Calculated properties

We ran r2SCAN with spin–orbit coupling on AgAuAl2O4 (P-6m2) (remark: The undoped crystal's own electrons and holes change the coefficient by 10 μV/K or more up to 10¹⁸ per cm³ at 600 K and up to 10¹⁹ at 900 K, and the second set's often at heavier doping and lower temperature too. Those values hang on the gap, and on giving electrons and holes the same relaxation time. r2SCAN usually makes a gap too narrow. HSE06 gives these bands a gap of 1.36 eV) and found that its intrinsic S at 600 K is -19 μV/K and its intrinsic S at 900 K is -29 μV/K. When holes in ZnPdF6 (R-3) is calculated with r2SCAN with spin–orbit coupling, the Seebeck coefficient (1e+18 cm⁻³ doping, 300 K) is 755 μV/K, the Seebeck coefficient (1e+19 cm⁻³ doping, 300 K) is 557 μV/K, the Seebeck coefficient (1e+20 cm⁻³ doping, 300 K) is 360 μV/K and the Seebeck coefficient (1e+21 cm⁻³ doping, 300 K) is 171 μV/K. We ran r2SCAN on NaSb$_{3}$F$_{10}$ (P6$_{3}$) (remark: signs depend on the cell's orientation) and found that its piezoelectric charge coefficient d14 is 4.2 pC/N, its piezoelectric charge coefficient d15 is -28.1 pC/N, its piezoelectric charge coefficient d31 is 1.8 pC/N and its piezoelectric charge coefficient d33 is -27.9 pC/N. We ran r2SCAN with spin–orbit coupling on conduction electrons in Sr$_{2}$PN$_{3}$ (Cmce) and found that its Seebeck coefficient (1e+18 cm⁻³ doping, 600 K) is -566 μV/K, its Seebeck coefficient (1e+19 cm⁻³ doping, 600 K) is -371 μV/K, its Seebeck coefficient (1e+20 cm⁻³ doping, 600 K) is -199 μV/K and its Seebeck coefficient (1e+21 cm⁻³ doping, 600 K) is -75 μV/K. When orthorhombic PdS2 (Pbca) is calculated with r2SCAN with spin–orbit coupling (remark: The undoped crystal's own electrons and holes change the coefficient by 10 μV/K or more up to 10¹⁹ per cm³ at 300 K, up to 10²⁰ at 600 K and up to 10²⁰ at 900 K, and the second set's often at heavier doping and lower temperature too. Those values, of which some even have their sign reversed, hang on the gap, and on giving electrons and holes the same relaxation time. r2SCAN usually makes a gap too narrow. HSE06 gives these bands a gap of 0.86 eV), the undoped c-axis Seebeck coefficient at room temperature is 227 μV/K, the undoped c-axis Seebeck coefficient at 600 K is 200 μV/K and the undoped c-axis Seebeck coefficient at 900 K is 189 μV/K. When ordered MgTe$_{0.2}$Se$_{0.8}$ (I-4m2) is calculated with r2SCAN+rVV10 and r2SCAN, the position of the strongest Raman peak is 327 1/cm, the area % of the strongest Raman peak is 23, the Raman scattering efficiency S of the strongest mode is 16 ×10⁻⁹ per cm per sr, the total Raman scattering efficiency is 67 ×10⁻⁹ per cm per sr and the average electronic permittivity ε$_{el}$ is 4.42. We ran r2SCAN+U and HSE06 on Ti$_{5}$O$_{9}$ (P1) and found that its static k value is 37.8. When C14 Laves phase DyMg$_{2}$ (P6$_{3}$/mmc) is calculated with r2SCAN, the electron-phonon resistivity at 300 K is 48.0 μΩ cm. We ran PBEsol with spin–orbit coupling on Ni$_{2}$AuSn$_{4}$ (R-3m) and found that its temperature coefficient of resistivity at room temperature is 0.35 % per K, its ρ(77 K) is 2.0 μΩ cm, its 8 nm wire resistivity at room temperature along the best of three axes is 21 μΩ cm, its current-weighted electron mean free path at room temperature is 13 nm, its Drude lifetime τ$_{D}$ at room temperature is 14 fs and its electronic thermal conductivity κ$_{e}$ at room temperature estimated using the Wiedemann-Franz law is 67 W m-1 K-1. When stannite Ag$_{2}$CdSnS$_{4}$ is calculated with HSE06 with spin–orbit coupling, the n$_{i}$ at 900 K is 1.2e+16 per cm³. When Zn$_{2}$AuGaTe$_{4}$ (I-42m) is calculated with r2SCAN+rVV10 and r2SCAN, the average ħω_LO is 22 meV. When conduction electrons in ordered Mg$_{0.5}$Zn$_{0.5}$Te (Pmn2$_{1}$) is calculated with HSE06 with spin–orbit coupling, the (S²σ/τ)_max at room temperature subject to abs(S) ≥ 100 μV/K is 3.9 ×10¹⁰ W/(m K² s) and the (S²σ/τ)_max at T = 600 K subject to abs(S) ≥ 100 μV/K is 21 ×10¹⁰ W/(m K² s).